{"compound": "the reaction N2O* → NO* + N* on Ru(0001) precovered with 3.1 Me-amd per nm²", "system": "1.59 nm² cell, Me-amd: N,N'-dimethylacetamidinate", "method": "rev-vdW-DF2", "remark": "this method missed its lab check on clean surfaces' barriers", "transition-state energy relative to the adsorbed reactant [eV]": 0.20, "apparent activation barrier, referenced to the gas-phase reactant [eV]": -1.04}
{"compound": "1,3-CHD_ads → cyclo[CH₂CHCHCHCHCH]_ads + H_ads on the (100) facet of Ir", "system": "chd: 1,3-cyclohexadiene", "method": "RPBE//rev-vdW-DF2", "transition-state energy relative to the adsorbed reactant [eV]": 0.24, "apparent activation barrier, referenced to the gas-phase reactant [eV]": -1.12}
{"compound": "Rh(CO)₂(ads) → Rh(CO)(ads) + CO(ads) on Rh(100)", "method": "rev-vdW-DF2", "remark": "this method missed its lab check; an earlier saddle may be higher", "transition-state energy relative to the adsorbed reactant [eV]": 0.18}